Calculated properties

Formula & Space group & System & Theory & Remark & top zone-centre optical mode [cm⁻¹] \\
\hline
SnGe12Si3 & P3m1 & +3% biaxial strain in the (0001) plane & r2SCAN & without LO-TO splitting & 388 \\
La3ScO & Pm-3m & - & LDA & without LO-TO splitting & 342 \\
barium hexafluorostannate (BaSnF6) & Fm-3m & -0.8% biaxial strain in the (001) plane & PBEsol+D3 & without LO-TO splitting & 586 \\
MgZn2O3 & I4/mmm & - & PBEsol & without LO-TO splitting & 514 \\
AgNi7 & P4/mmm & on the lattice of AgCu7 & r2SCAN & without LO-TO splitting & 255 \\
copper metavanadate (CuV2O6) & P-1 & +1% uniaxial strain along [001], other dimensions held & r2SCAN & without LO-TO splitting & 961 \\
Ge7Si & Cm & - & PBEsol & without LO-TO splitting & 383 \\
Y2Co2Cu & Immm & on the lattice of Y2Ir2Cu & r2SCAN & doubtful; without LO-TO splitting & 230 \\
Bi2S3 & R-3c & - & r2SCAN+D4 & without LO-TO splitting & 293 \\
ScAlN2 & I4_1/amd & -3% biaxial strain in the (110) plane & PBEsol & without LO-TO splitting & 725 \\
La2GeSi & Pmc2_1 & - & MACE-MPA-0 (machine-learned potential) & without LO-TO splitting & 214 \\
Ca2LaTaO6 & C2/m & - & MACE-MPA-0 (machine-learned potential) & without LO-TO splitting & 733 \\
Nb5Mo3 & P4/mmm & at 1.5 GPa & PET-OMat-S (machine-learned potential) & without LO-TO splitting & 250 \\
MgTi5 & P-6m2 & at 5 GPa & PET-OMAD-S (machine-learned potential) & without LO-TO splitting & 309 \\
MgLa2Y & P4mm & - & SevenNet-l3i5 (machine-learned potential) & without LO-TO splitting & 185 \\
MgBeGe2As4 & I-4 & - & BEEF-vdW & without LO-TO splitting & 462 \\
MgHgSe2 & R-3m & - & SG4 & without LO-TO splitting & 251 \\
PbCdSnS3 & P3m1 & - & MACE-MPA-0 (machine-learned potential) & without LO-TO splitting & 239 \\
CdHg3SSeTe2 & Cm & - & PBEsol & without LO-TO splitting & 248 \\
MnPd2Pb & Fm-3m & - & optB86b-vdW & without LO-TO splitting & 159 \\
Er2CuAu & Fm-3m & - & PBEsol & without LO-TO splitting & 117 \\
Ni6InSb & P-6m2 & - & r2SCAN & without LO-TO splitting & 268 \\
MgCd2F6 & P-31m & on the lattice of MgZn2F6 & r2SCAN & without LO-TO splitting & 614 \\
Ni2CuIn & P4/mmm & - & PBEsol & without LO-TO splitting & 250 \\